First-principles data

Q: What does PET-OMAD-S (machine-learned potential) give for orthorhombic ordered In0.5Al0.5S [Pnma] (remark: doubtful: it includes the strain energy of another functional's geometry)?
A: The relative energy E_rel (reference: I4/mcm structure) is 110.0 meV per atom.

Task: estimate the SevenNet-l3i5 (machine-learned potential) result for hexagonal tin diselenide [P6_3/mmc] (remark: doubtful: it includes the strain energy of another functional's geometry).
Answer: relative energy E_rel (reference: I4/mcm structure) 103.0 meV per atom

Q: What does vdW-DF-cx give for orthorhombic ordered In0.5Al0.5Te [Pnma] (remark: doubtful: it includes the strain energy of another functional's geometry)?
A: The relative energy E_rel (reference: I4/mcm structure) is 86.71 meV per atom.